First-principles data

crystal & case & theory & remark & Si–C distance between the reacting atoms in the transition state [angstrom] & Al–O distance between the reacting atoms in the transition state [angstrom] & Si–O distance between the reacting atoms in the transition state [angstrom] & Al–C distance between the reacting atoms in the transition state [angstrom] \\
\hline
amorphous SiO2 with 4.1 OH/nm² & reaction O-[C4H12NSi]* + AlMe2(OiPr) → O-AlMe(OiPr)* + [C4H12NSi]Me (AlMe2(OiPr) = isopropoxodimethylaluminium) at a full inhibitor layer of bis(dimethylamino)dimethylsilane (bound by SiMe2(NMe2)2 + H* → SiC4H12N* + C2H7N; 2.1 per nm²), simulation cell cross-section 1.45 nm² & r2SCAN+rVV10 & one patch of a glass that a learned potential made; the slab has a lower form & 2.00 & 2.40 & 1.86 & 2.28 \\